Computed values

crystal, space group, case, theory, remark, result
monoclinic Ga2O3, -, "Ge replacing Ga adjacent to Be replacing Ga (GeGa–BeGa), charge +1, at a 4-fold site of Ga, C1 symmetry, atom: the defect's Be, with 4 O as neighbours", DFT (r2SCAN), -, "single-atom (Einstein) wavenumber (stiffest axis, with all other atoms held) 667 cm-1; single-atom (Einstein) wavenumber (middle axis, with all other atoms held) 606 cm-1; single-atom (Einstein) wavenumber (softest axis, with all other atoms held) 388 cm-1"
wurtzite AlN, "P6_3mc, No. 186", "S replacing N adjacent to Mg replacing Al (SN–MgAl), charge +1, spin 1/2, about Cs symmetry, nucleus: Al with 4 N at 1.86 to 1.96 Å, 1.96 Å from the atom with the most spin", r2SCAN on HSE06 geometries, the isotropic part lacks core polarization, isotropic ²⁷Al hyperfine coupling a -24.7 MHz; axial ²⁷Al hyperfine coupling b (A∥ = a + 2b) 1.99 MHz
α-cristobalite SiO2(101) surface with 4.9 single silanol groups per nm², -, "band of the Si-O stretch of O bonded to La and Si (the higher in wavenumber of 2 such; one mode per cell) at the reacting site before the step La-O-H* + HfCl4 → La-O-HfCl3* + HCl (earlier: LaCp3 binds at O-H and loses Cp as CpH, then H2O replaces the grafted group's Cp with OH, releasing CpH (twice)), in-plane cell area of 1.6 nm²", r2SCAN+rVV10, "not checked against measurements; other bonds also changed, which the equation doesn't show", "infrared intensity (per cell, field normal to the surface) 470 km/mol"
bare Mo(110), -, "band of the in-plane vibration of H bonded to three Mo (the highest in wavenumber of 3 such; one mode per cell) at the reacting site before the step SiH2* → SiH* + H* (earlier: SiH4 dissociates at its bond to H, then the fragment gives H to the face), 1.1 nm² cell", r2SCAN+rVV10, such values missed their lab check in r2SCAN+rVV10, harmonic wavenumber 919 cm-1; harmonic wavenumber with D in place of H 652 cm-1
V at the coincidence interface of Mo(110) with Ti-terminated TiN(111), -, "one solute atom per 0.98 nm², matched at 14:13 surface cells, rotated by 0.8°, TiN strained by 0.2% and -2.7%", DFT (r2SCAN), "this method missed its lab check; an idealized interface, with no sites tried inside the TiN", Rice-Wang change in the work of separation per solute atom (negative if embrittling) (solute on the TiN fracture surface) 1.08 eV; change in the work of separation per area (solute on the TiN fracture surface) 0.18 J/m²
hexagonal La2O3(0001) hydroxylated to 10.0 OH groups/nm², -, "surface O atom (bonded to H and 2 La; accepting an H bond from O; 0.2 Å above the adsorbate-free surface's top heavy atom) beside intact adsorbed MeOH, surface concentration Γ = 0.83 nm⁻²", r2SCAN ΔSCF on r2SCAN+rVV10 geometries, "its lab check passed, but had no case like this; one of several forms of this termination; the surface is metastable, as it has a lower form; the substrate's O line converged slowly; a bond of the surface opens", initial-state part of the O 1s shift (relative to the substrate's own line) 1.27 eV
the gas-phase dissociative ionization e⁻ + BF3(py) → BF3 + pyridine⁺ + 2 e⁻, -, py: pyridine, CCSD(T)//ωB97X-D3(BJ), not checked against measurements, thermochemical threshold energy at 0 K 10.19 eV
"2D Ge2STe (SnS prototype), top Ge+S, bottom Ge+Te", -, "second-lowest form kept from a search in a 2×2 cell, on the polar form's lattice, space group Cm", r2SCAN+rVV10, "not checked against measurements; only roughly relaxed, and may have returned to the polar or another known form", magnitude of the electrostatic potential step across it 0.10 V; thickness between its outer atomic planes 2.93 Å
Ir(111) (clean surface), -, "ordered monolayer of the alcohol C18H38O (R-OH → RO* + ½ H2, R = octadecyl), 3.93 × 10¹⁴ molecules/cm², 1 per cell", BEEF-vdW on rev-vdW-DF2 geometries, not checked against measurements; a thicker slab probably binds a little more strongly, "reaction energy per molecule (from the uncoated surface and the gas, negative if favourable) -0.87 eV"
Sc-N bond breaking by HF(aq) plus H3O⁺(aq) in ScN modeled as a Sc(OH)F(H2O)-NHSc(OH)2(H2O) cluster, -, "explicit solvation by 3 extra waters, 1 molar etchant in preassociated form, bond from metal to entering group formed first", B3LYP-D4/C-PCM, "this method missed its lab check; the metal has fewer neighbors than in many solids, so may react far more easily than its film; the metal may hold too few waters; ωB97M-V's barriers on metals are below measured ones; forms with a further bridge, which can be much lower, were left out", Gibbs energy rise at 25 °C (between the two points that set ωB97M-V's barrier) 54.7 kJ/mol
HfO2, "Pca2_1, No. 29", "H interstitial adjacent to Sr replacing Hf (H_i–Sr_Hf), charge 0, spin 1/2, about C1 symmetry, nucleus: Hf with 7 O at 2.01 to 2.32 Å, 2.09 Å from the atom with the most spin", hybrid DFT (HSE06), this charge is never the stable one; the electron may be partly the host's own; the isotropic part lacks core polarization, isotropic ¹⁷⁷Hf hyperfine coupling a -24.6 MHz; axial ¹⁷⁷Hf hyperfine coupling b (A∥ = a + 2b) -0.95 MHz
amorphous In-Ga oxide (In:Ga = 2:1), -, "O atom (bonded to 2 In and 2 Ga at 1.87 to 2.42 Å), defect-free, quenched sample 5", r2SCAN with semicore states, such values missed their lab check; a learned potential made the glass, quadrupole coupling C_Q of ¹⁷O 2.43 MHz
Pd replacing one Ni atom at a depth of 3.8 Å in Ni-terminated δ-Ni2Si(100), -, unit cell with b < a < c, BEEF-vdW on rescaled rev-vdW-DF2 geometries, the same calculation in rev-vdW-DF2 missed its lab check on pure metals; the clean slab may be magnetic, "substitution energy (Pd taken from solid Pd, Ni returned to ferromagnetic solid Ni) 0.31 eV"
single Rh atom adsorbed at a close-packed step of Pt(100), -, -, transition-state theory on RPBE with r2SCAN+rVV10's prefactor, the same calculation in r2SCAN+rVV10 missed its lab check on barriers; functionals disagree on its spin, rate per path of hopping along the step's foot (25 °C) 7.8 s⁻¹; rate per path of hopping along the step's foot (100 °C) 1800 s⁻¹; rate per path of hopping along the step's foot (250 °C) 870000 s⁻¹; rate per path of hopping along the step's foot (400 °C) 2.7e+07 s⁻¹
amorphous In-Ga oxide (In:Ga = 1:1), -, "O atom (bonded to 1 In and 2 Ga; 2.85 Å from the defect) at an O vacancy holding one H (charge +1; as H on metal; the missing O was bonded to 2 In and 2 Ga; nearest metals Ga at 2.1 Å, In at 2.2 Å, Ga at 2.4 Å, In at 2.9 Å and In at 3.4 Å)", LAK on r2SCAN geometries, such values missed their lab check; a learned potential made the glass; the structure isn't a minimum in HSE06, quadrupole coupling C_Q of ¹⁷O 5.47 MHz
O-vacancy defect near the interface between Al2O3 and In0.5Ga0.5As(110), -, "3.3 Å into the amorphous Al2O3 from interface 2, the lower (110) face of In0.5Ga0.5As against Al2O3, at a site bonded to 3 Al, Fermi level at the VBM of In0.5Ga0.5As, against O2 molecules", HISS, one site in one model; not checked against measurements, formation energy (charge 0) 6.84 eV
polar o-phase (Pca21) ZrO2(001) with CoAl(110) top and bottom contacts shorted together, -, "8 cation planes thick, CsCl-type CoAl strained to fit the film, abrupt single-domain model, polarization counted from cubic fluorite, polarized from bottom to top, with one O moved from the film's outermost layer into the electrode at the top interface, one per 80 Å², neutral cell, planes counted from the interface that the polarization points away from", r2SCAN+rVV10, not checked against measurements; the electrode is strained by up to 6.5%, defect-induced band shift relative to the Fermi level in cation plane 7 -0.30 eV; defect-induced band shift relative to the Fermi level in cation plane 8 -0.08 eV
nitrogen atom bound to the bare copper(110) surface, -, at an adsorbate coverage of 0.93 per square nanometre, vdW-DF2, the same calculation in r2SCAN+rVV10 missed its lab check, adsorption energy (negative if bound) -3.59 eV; adsorption energy (against half a free N2 molecule) 1.52 eV
amorphous In-Ga-Zn oxide (In:Ga:Zn = 3:1:1), -, "Zn atom (bonded to 3 O and 1 H; to 4 O without the defect; 1.69 Å from the defect) at an O vacancy with one H 2.2 Å away (charge -1; as H on metal; the missing O was bonded to 2 In and 1 Zn; the metals nearest to the vacant site are In at 1.6 Å, Zn at 1.7 Å, In at 2.4 Å, Ga at 3.3 Å and In at 3.5 Å)", DFT (r2SCAN), "such values missed their lab check; a learned potential made the glass; it may ionize in a larger cell; metals trap two of the electrons, and in HSE06 such forms are almost never as stable as charge +1; the sign means little, as η is near 1", quadrupole coupling C_Q of ⁶⁷Zn -9.6 MHz; field-gradient asymmetry η 0.97
In-P hydrolysis step in acidic wet etching of InP (modeled by the InCl2(H2O)-PH2 cluster) with aqueous H3O⁺, -, "3 more waters included explicitly, 1 mol dm⁻³ etchant, proceeds by hydrolysis", ωB97M-V/SMD//B3LYP-D4, "this method missed its lab check; the metal has fewer neighbors than in many solids, so may react far more easily than its film; the metal may hold too few waters; ωB97M-V's barriers on metals are below measured ones", "Gibbs energy barrier at 25 °C (largest rise from the reactants or any minimum reached first) 67.0 kJ/mol; log10 of the Eyring rate per bond in s⁻¹ (25 °C, 1 mol/L of etchant) 1.1"
aqueous equilibrium [MoO2(HPO4)(OH)(H2O)2]⁻ ⇌ [MoO3(HPO4)]²⁻ + 2 H2O + H⁺, -, "ligand, in any protonation state: phosphate", DLPNO-CCSD(T)/CBS//B3LYP-D4 plus ωB97M-V/SMD solvation with no outer waters and a literature proton hydration energy, the same calculation in ωB97M-V/SMD missed its lab check; the method's mean absolute error on like measurements is 4.4 log units, pKa at 25 °C 2.3
vacuum-separated ZrO2 (210) slab containing 12 cation planes and constructed from the antipolar orthorhombic structure (space group Pbca), -, "Miller indices referred to a 10.1 × 5.3 × 5.1 Å cell, clean surface", r2SCAN+rVV10, not checked against measurements; the k-mesh can miss a band edge, ionisation energy (mean of both faces) 5.89 eV; electron affinity (mean of both faces) 1.91 eV; calculated band gap (counting any surface states) 4.0 eV
Mo3Al, "Pm-3n, No. 223", "vacancy-assisted Ru migration, Mo-site substitutional–vacancy pair, vacancy also on the Mo site", PBEsol on r2SCAN geometries, not checked against measurements; an upper bound; activation energies built on it missed their lab check, migration barrier (along [001]) 3.38 eV; upper bound on the migration barrier (in all three dimensions) 3.48 eV; top of the highest hop in which the guest moves (above the lowest guest-vacancy pair) 3.17 eV
a regular Si-Si bond near the interface of SiO2 on relaxed Si0.5Ge0.5(001), -, "0.7 Å into the Si0.5Ge0.5 from interface 2, total charge +1, reaction: Si-H-Si → Si-Si + H on a nearby anion", HISS + transition-state theory with a kT/h prefactor, one path at one site in one model; not checked against measurements, log10 of the zero-point-corrected forward rate per second (at 125 °C) -12.4; log10 of the zero-point-corrected forward rate per second (at 400 °C) -1.8